Computed values

B2 IrAl
functional: PBE
K0: 230 GPa

tin(IV) oxide (space group P63mc), (0001) plane strained biaxially by +4.5%
functional: PBE+D3(BJ)
remark: doubtful
c: 8.086 Å

ordered Mg0.5Zn0.5O (space group P4/mmm), (100) plane strained biaxially by -2.25%
functional: PBE
strain energy per atom: 10.96 meV per atom
mean in-plane stress (negative in compression): -7.798 GPa

VMoN2 (space group P4/mmm)
functional: LDA
calculated bandgap: 0.00 eV

Fe2NiB (space group I-4)
functional: PBEsol
volume: 9.1 Å³/atom

zinc-blende ZnS (space group F-43m), +1.5% uniaxial strain along [111], other dimensions held
functional: PBEsol
static dielectric constant κ: 9.2
measured: unstrained ZnS (sphalerite, F-43m): static permittivity = 8.3 (at 10^12 Hz)

YP2 (space group P6/mmm)
functional: MACE-MPA-0 (machine-learned potential)
volume: 18.6 Å³/atom

Sr2ZrTiO6 (space group P4mm)
functional: LDA
formation energy from the elements: -3.61 eV/atom

Ta4NbC5 (space group R-3m), -1.5% biaxial strain in the (0001) plane
functional: PBE
volume: 11.0 Å³/atom

half-Heusler TiPtGe (space group F-43m), (111) plane strained biaxially by -1%
functional: PBE
minimum optical phonon frequency ω_min at the Γ point (imaginary modes negative): 193.4 1/cm

Zr4Nb2C3N3 (space group P-3m1), P-3m1 order with 17% unlike pairs
functional: PBEsol
formation energy from the elements: -1.31 eV/atom

InS, sheet
functional: PBEsol
hole eff. mass (directional harmonic avg.): 3.629 m₀

GeGa2Te4 (space group R-3m), (0001) plane strained biaxially by +2.4%
functional: LDA
calculated bandgap: 0.00 eV

tetrataenite (NiFe)
functional: PBEsol
electronic density of states near the Fermi level (within about 0.2 eV): 0.645 states/eV per atom
Fermi-surface average of vF: 4.502 10⁵ m/s
spin polarization near the Fermi level: -47.13 %
highest spin moment of any atom: 2.641 μB
measured: Fe0.5Ni0.5 (alloy, Fm-3m): ordered moment = 2.6 μB (for Fe, neutron diffraction and magnetometry)

ordered Sn0.4Ge0.2Si0.4 (space group R3m)
functional: MACE-MPA-0 (machine-learned potential)
C44: 18.48 GPa

Ni3GeSi (space group Cmcm)
functional: PET-OMat-S (machine-learned potential)
volume: 12.5 Å³/atom

MoSi4C5 (space group P3m1), ε_[0001] = +3%, uniaxial
functional: PBEsol
electronic density of states near the Fermi level (within about 0.2 eV): 0.195 states/eV per atom
strain energy per atom: 14.03 meV per atom
uniaxial stress (+ tensile, − compressive): 13.50 GPa

RuPtNiSi6 (space group P3m1)
functional: r2SCAN+rVV10
electronic density of states near the Fermi level (within about 0.2 eV): 0.238 states/eV per atom

SrCd2F6 (space group P-3m1)
functional: PBEsol
ρ_calc: 5.645 g/cm³
avg. NN distance rNN: 2.327 Å
a: 3.910 Å
c: 9.475 Å
average distance from the Cd site to its 8 nearest neighbors: 2.355 Å

TiMoN2 (space group Pmm2)
functional: LDA
remark: doubtful: it includes the strain energy of another functional's geometry
formation energy from the elements: -1.73 eV/atom

Cd3Se2Te (space group Cmc21)
functional: HSE06@PBE
calculated bandgap: 1.46 eV

PtAg3Sn4 (space group P2/m)
functional: rVV10
remark: doubtful: it includes the strain energy of another functional's geometry
formation energy from the elements: -0.06 eV/atom

LuAl3C3 (space group P63/mmc)
functional: PW91
remark: doubtful: it includes the strain energy of another functional's geometry
formation energy from the elements: -0.41 eV/atom

CaSrPb2O6 (space group P4/mmm), in the CaSrTi2O6 lattice
functional: PBEsol
calculated minimum direct energy gap: 0.548 eV

Li8Se3O (space group Pm-3m)
functional: PBE
me*: 0.42 m₀

TiMo3S6Se2, sheet, +1% biaxial strain in its plane
functional: GFN1-xTB (tight binding)
remark: doubtful: the gap is so narrow that the bands may be crossed or inverted
calculated minimum direct energy gap: 0.048 eV

TaWSSe3 (space group Pm), ε_[100] = +3%, uniaxial
functional: r2SCAN+D3(BJ)
largest W–ligand distance in the first coordination shell: 2.585 Å
mean lateral strain ε_lat: -0.535 %

zinc monoxide, ε_[11-20] = +1%, uniaxial
functional: PBEsol
calculated bandgap: 0.63 eV
measured: unstrained ZnO (P63mc): band gap = 3.37 eV (300 K)

CuSbOS (space group R3m)
functional: r2SCAN
remark: doubtful: it includes the strain energy of another functional's geometry
formation energy from the elements: -0.57 eV/atom

Li3Pd (space group I4/mmm)
functional: PBEsol
K0: 39 GPa

PdFe (space group P4/mmm), in the NiFe lattice
functional: BLYP
electronic density of states near the Fermi level (within about 0.2 eV): 0.881 states/eV per atom
spin polarization near the Fermi level: 20.67 %
highest spin moment of any atom: 1.869 μB
measured: unstrained PdFe (CuAuI type, P4/mmm): ordered moment = 2.85 μB (for Fe)

MnFePtNi5 (space group Immm)
functional: PET-OMat-S (machine-learned potential)
volume: 11.9 Å³/atom